{"formula": "Ba2BeP2", "sg": "Ibam", "xc": "r2SCAN+rVV10", "Ba root mean square displacement (1D RMSD) at 0 K [angstrom]": 0.041, "Be root mean square displacement (1D RMSD) at 0 K [angstrom]": 0.073, "P root mean square displacement (1D RMSD) at 0 K [angstrom]": 0.054}